FKO2Se in P2_1/m, uniaxially strained by +1.6% along [100] by hybrid DFT (HSE06) -> lowest optical-branch frequency at the BZ center (negative for an imaginary mode) 44.07 cm^-1
Al3N2P in I-4m2 by DFT (PBEsol) -> lowest optical-branch frequency at the BZ center (negative for an imaginary mode) 172.3 cm^-1
CSi in C2/m, uniaxially strained by -1.2% along [100] by DFT (r2SCAN) -> lowest optical-branch frequency at the BZ center (negative for an imaginary mode) 228.1 cm^-1
zinc hafnium oxide ZnHfO3 in Pnma by DFT (PBEsol) -> lowest optical-branch frequency at the BZ center (negative for an imaginary mode) -39.00 cm^-1, mean electronic dielectric constant ε∞ 5.105, isotropically averaged refractive index n(λ → ∞) 2.259
intermetallic WCo3Al2 in P4/mmm by DFT (r2SCAN) -> lowest optical-branch frequency at the BZ center (negative for an imaginary mode) 125.5 cm^-1
K2SeI4 in I4/mmm, +1.12% shear strain between [001] and [110] by DFT (PBEsol) -> lowest optical-branch frequency at the BZ center (negative for an imaginary mode) 28.90 cm^-1, mean electronic dielectric constant ε∞ 4.591, isotropically averaged refractive index n(λ → ∞) 2.143
D019 Co3W in P6_3/mmc, ε = -3% along [0001], all other strain components zero by DFT (PBEsol) -> lowest optical-branch frequency at the BZ center (negative for an imaginary mode) 112.2 cm^-1
hafnium tantalum nitride Hf3TaN3 in R3m by DFT (PBEsol) -> lowest optical-branch frequency at the BZ center (negative for an imaginary mode) 59.36 cm^-1
Pd2Se2IBr3 in Pm, on the lattice of Pd2Te2IBr3 by rVV10 -> lowest optical-branch frequency at the BZ center (negative for an imaginary mode) -82.00 cm^-1
zirconium tin copper nitride ZrSn2CuN in P4/mmm by DFT (r2SCAN) -> lowest optical-branch frequency at the BZ center (negative for an imaginary mode) -249.2 cm^-1
Ti2NbTe2 in I4/mmm by rVV10 -> lowest optical-branch frequency at the BZ center (negative for an imaginary mode) 59.95 cm^-1
lanthanum titanium aluminum carbide LaTi2AlC in P4/mmm by DFT (PBEsol) -> lowest optical-branch frequency at the BZ center (negative for an imaginary mode) -158.3 cm^-1